Computed values

Within r²SCAN, Pt6Co7 [R-3m] is found to have a magnetization M of 1.24 Bohr magnetons per atom. Within r²SCAN, IrK3O4 [P2/c] is found to have a magnetization M of 0.00 Bohr magnetons per atom.